Simulation summary

- pristine α-Al2O3(0001), surface Al atom (bonded to 3 O, and to Cl of the adsorbate; 0.3 Å above the adsorbate-free surface's top heavy atom) beside reacted SiMeCl3 (split into CH3Cl2Si (on Al and O) and Cl (on Al)), adsorption density 0.73 nm⁻²: r²SCAN on r²SCAN+rVV10 geometries (remark: other products may be lower) Bader effective charge of aluminum in the ground state 2.46 e, atoms-in-molecules (AIM) charge on Al with the core vacancy present and its charge counted 2.88 e